r2SCAN meta-GGA run on cesium tungsten nitride Cs3W2N5 (space group I41, tetragonal), (120) slab finished: specific surface energy = 0.94 J m⁻²
r2SCAN meta-GGA run on ordered HgGe0.5Si0.5P2 (space group I-4, tetragonal) finished: magnetic moment per atom = 0.00 μB/atom
r²SCAN+rVV10 run on Na3Y(CO3)3(011) (space group Ama2, orthorhombic) (remark: may be polar) finished: specific surface energy = 1.04 J m⁻²
r2SCAN meta-GGA run on KGdSiS4 (space group P21/m, monoclinic) finished: E_f = -1.63 eV/atom
r²SCAN+rVV10 run on CsK2Ho(PO4)2 (space group P-3m1, trigonal) (remark: 4f moments left out) finished: magnetic moment per atom = 0.00 μB/atom
r2SCAN meta-GGA run on Ni5ZrO4(BO3)2 (space group Pnma) finished: largest site-resolved magnetic moment = 1.64 μ_B, spontaneous magnetization = 0.00 T, E(lowest non-FM order) − E(FM) = -25 meV per magnetic atom
RPBE run on Ti2CN(10-14) (space group R-3m, rhombohedral), slab: large finished: DFT-RPBE adsorption energy E_ads of H = 0.145 eV
r2SCAN meta-GGA run on iron titanium oxide Fe7Ti3O15 (space group Cc, monoclinic) finished: density = 5.04 g/cc, E_compound − E_competing phases = 30 meV/atom, E_coh per atom = 5.77 eV/atom
r²SCAN0 run on strontium calcium titanium oxide Sr4Ca11TiO16 (space group I4/mmm, tetragonal) finished: E_f = -3.06 eV/atom
r2SCAN meta-GGA run on calcium palladium germanide CaPd5Ge2 (space group I4/mmm, tetragonal), (100) slab finished: E_ad (intact H2S, r2SCAN) = -0.66 eV
HSE06 hybrid DFT run on Ca18Ga18TeSe17S27 (space group P3m1, trigonal) finished: calculated E_g = 1.92 eV
r2SCAN meta-GGA run on radium hafnium oxide RaHfO3 (space group Pm-3m, cubic), (210) slab finished: specific surface energy = 1.46 J m⁻²
r²SCAN+rVV10 run on Pb2As2Te5 (space group P-3m1) finished: magnetic moment per atom = 0.00 μB/atom
r²SCANh run on AlGeTe (space group R-3m) finished: average volume per atom = 28.9 A^3/atom
r²SCAN+rVV10 run on Na2Ba2Mg15 (space group R-3m), (01-12) surface finished: specific surface energy = 0.73 J m⁻²
r²SCAN+rVV10 run on SrBiVO5 (space group P-1) finished: B_0 = 43 GPa
r2SCAN meta-GGA run on Li2NiSiO4 (space group Pmn21, orthorhombic) finished: B_0 = 101 GPa
r2SCAN meta-GGA run on strontium niobium oxide Sr2Nb5O9 (space group P4/mmm, tetragonal), (001) slab finished: E_ad (intact N2, r2SCAN) = -1.35 eV
r2SCAN meta-GGA run on barium cobalt rhodium oxide Ba3Co8Rh2O17 (space group R-3m, rhombohedral) finished: magnetic moment per atom = 0.13 μB/atom
r2SCAN meta-GGA run on Nb4AlC2 (space group P63/mmc) finished: B_0 = 205 GPa
HSE06 hybrid DFT run on ordered CdTe0.2S0.8 (space group I-4, tetragonal) finished: magnetic moment per atom = 0.00 μB/atom
r2SCAN meta-GGA run on intermetallic SrAg11 (space group I41/amd, tetragonal) finished: B_0 = 82 GPa
r²SCAN+rVV10 run on intermetallic TiPdCu2 (space group Pmmn, orthorhombic) finished: average volume per atom = 13.2 A^3/atom
HSE06+D3 run on HfSe2Cl2 (space group C2/m, monoclinic) finished: calculated E_g = 1.43 eV